[r2SCAN+rVV10] a free-standing (100) film of 8 cation layers cut from tetragonal (P42/nmc) Hf0.5Zr0.5O2, indexed on a 3.6 × 3.6 × 5.2 Å cell, Hf and Zr in alternate planes, with 3 × (O replaced by 2 F) on each face per 37 Å² cell (remark: not checked against measurements; it may have no barrier to the lower form; only metastable): mean bond length of F bound to 3 cations (inside the film) = 2.27 Å, mean Bader charge of F bound to 3 cations (inside the film) = -0.80 e